Calculated properties

ωB97M-V/SMD//B3LYP-D4 with no outer waters run on monoanion [Ce(C₆H₄O₂)₂(H₂O)₄]⁻ in water solution, distorted dodecahedral, doublet, ligand bound by 4 phenolic O; ligand, in any protonation state: catecholate finished: IAO-derived charge on the cerium atom = 1.33 e, mean intrinsic atomic orbital charge per catecholate ligand = -1.29 e, average intrinsic atomic orbital (IAO) charge per coordinated water molecule = 0.07 e, IAO partial charge of the most positively charged hydrogen atom = 0.421 e, spin population at the Ce center = 1.01